Computed values

Calculations on SnGeS2Se2 [Cm] with PBEsol+D3(BJ) (remark: doubtful: it includes the strain energy of another functional's geometry) yield a formation energy of -0.35 eV/atom.

With SevenNet-l3i5 (machine-learned potential), we obtain for MgTiIrPt [No. 119] a formation energy of -0.83 eV/atom.

Calculations on CrNi$_{2}$ [No. 139] with BLYP (remark: doubtful: it includes the strain energy of another functional's geometry) yield a formation energy of 0.06 eV/atom.

With r2SCAN+SOC, we obtain for NaHgSe [No. 12] (remark: doubtful: it includes the strain energy of another functional's geometry) a formation energy of -0.72 eV/atom.

Calculations on a nanosheet of Zr$_{2}$TaS$_{6}$ [No. 12] (1L) with DFT-r2SCAN (remark: doubtful: it includes the strain energy of another functional's geometry) yield a formation energy of -1.57 eV/atom.

With PET-MAD-S 1.6 (machine-learned potential), we obtain for Ga$_{2}$Al$_{3}$As$_{4}$Sb [No. 44] a formation energy of -0.47 eV/atom.

With MACE-MPA-0 (machine-learned potential), we obtain for Co3Pd4Ni [P-6m2] a formation energy of 0.08 eV/atom.

With r2SCAN+D3(BJ)+SOC, we obtain for Cs$_{2}$ZnSnTe$_{4}$ [No. 121] a formation energy of -0.79 eV/atom.

Calculations on NiBiSe [No. 198] with DFT-r2SCAN yield a formation energy of -0.25 eV/atom.

With PET-MAD-S 1.6 (machine-learned potential), we obtain for VMo$_{4}$ [No. 12] a formation energy of -0.09 eV/atom.

Calculations on ScAsS$_{4}$ [No. 2] with PET-OMAD-S+D3(BJ) (machine-learned potential) yield a formation energy of -0.88 eV/atom.

Calculations on Ba2CuNi3P8 [P-4m2] with DFT (LDA) (remark: doubtful: it includes the strain energy of another functional's geometry) yield a formation energy of -0.69 eV/atom.